EtOH adsorbed on dried amorphous SiO2, with strained, exposed Si and 1.4 free OH per nm² (undissociated, 0.69 molecules/nm²) was studied in r²SCAN+rVV10 (remark: one small patch, and a learned potential made the glass; the surface is metastable, as it has a lower form), where its deformation energy of the surface equals 0.85 eV, its deformation energy of the adsorbate equals 0.09 eV, its interaction energy of the deformed adsorbate and surface equals -2.41 eV and its nonlocal dispersion term of the adsorption energy equals -0.24 eV.